Sc6FeSb2 (space group P-62m), (21-30) surface by r2SCAN => surface energy γ 1.1 J/m2
NaLiMgGe (space group F-43m), (110) slab by r2SCAN+rVV10 => surface energy γ 0.7 J/m2
ZrMnIr (space group Imma), (103) slab by r2SCAN => surface energy γ 2.2 J/m2
scheelite-type BaWO4, (101) slab by r2SCAN+U => surface energy γ 0.6 J/m2
Ba4Zn3Ga5 (space group P-6m2), (20-21) surface by r2SCAN => surface energy γ 0.6 J/m2
Li4Sn3 (space group Immm), (112) slab by r2SCAN => surface energy γ 0.5 J/m2
TaV2N3 (space group C2/m), (100) surface by r2SCAN => surface energy γ 2.2 J/m2
LiNbO3-type MgSnO3, (01-12) slab by r2SCAN (remark: may be polar) => surface energy γ 1.9 J/m2
Li2La2Si3 (space group Cmcm), (112) surface by r2SCAN => surface energy γ 1.0 J/m2
Na3HgF6 (space group R3), (11-26) slab by r2SCAN+rVV10 => surface energy γ 0.4 J/m2
YTiO3F (space group C2/m), (11-1) slab by r2SCAN => surface energy γ 0.8 J/m2
ScMo (space group Pm-3m), (211) surface by PBEsol => surface energy γ 0.5 J/m2